Simulation summary

r2SCAN with independent particles and HSE06's gap, at 405 nm predicts that titanium dioxide (TiO2) (space group Pbcn, orthorhombic) (gap: HSE06, wavelength: 405, thickness: 500) has a refractive index at 405 nm, if that lies below the direct gap of 2.70 and a birefringence at 405 nm, if that lies below the direct gap of 0.124.